Computed values

When SrBaBi (space group I4/mmm) is calculated with DFT (PBEsol), the formation energy is -0.78 eV atom⁻¹.
We ran PET-OMat-S+D3(BJ) (machine-learned potential) on KTlCdZrS$_{4}$ (space group I222) and found that its formation energy is -1.10 eV atom⁻¹.
When CdZn$_{5}$S$_{5}$Se (space group P3m1) is calculated with PET-OMAD-S (machine-learned potential), the formation energy is -0.75 eV atom⁻¹.
When IrIn$_{4}$ (space group Im$\bar{3}$m) is calculated with TPSS, the formation energy is 0.05 eV atom⁻¹.
We ran DFT (r2SCAN) on Zr$_{2}$Si$_{3}$C$_{5}$ (space group I$\bar{4}$m2) and found that its formation energy is -0.20 eV atom⁻¹.
We ran PET-OMat-S (machine-learned potential) on ZrTi2Ta6 (space group C2/m) and found that its formation energy is 0.07 eV atom⁻¹.
When Rb2LaYTe4 (space group P2/m) is calculated with DFT (PBEsol), the formation energy is -1.41 eV atom⁻¹.
When Pu4CeCo3 (space group I4/mcm) is calculated with AM05 (remark: doubtful: it includes the strain energy of another functional's geometry), the formation energy is -0.10 eV atom⁻¹.
When InGa$_{2}$NAs$_{2}$ (space group P3m1) is calculated with DFT (PBEsol), the formation energy is 0.02 eV atom⁻¹.
We ran DFT (PBEsol) on AlGaNAs (space group Pmm2) (Pmm2 order with 44% unlike pairs) and found that its formation energy is -0.38 eV atom⁻¹.
When ordered ScTe$_{0.75}$Se$_{0.25}$ (space group Pm$\bar{3}$m) (Imma order with 50% unlike pairs) is calculated with DFT (PBEsol), the formation energy is -1.25 eV atom⁻¹.
We ran rVV10 on NbSnS$_{4}$ (space group P2/m) and found that its formation energy is -0.77 eV atom⁻¹.